Calculated properties

[r²SCAN+rVV10] a single Ge adatom on Ti(0001) (remark: this method missed its lab check on barriers): lowest hopping diffusion barrier = 0.070 eV